wurtzite Al0.67Sc0.33N with Zn on 8.33% of the cation sites and O on 8.33% of the anion sites, σ = 0, Al28Sc16Zn4N44O4 SQS (one configuration), homogeneous P reversal, wurtzite → h-BN-like → inverted wurtzite; r2SCAN+rVV10 (remark: not checked against measurements); polarisation switching barrier 89.7 meV per formula unit; energy difference between the reversed and initial states at fixed dopant positions 16.5 meV per formula unit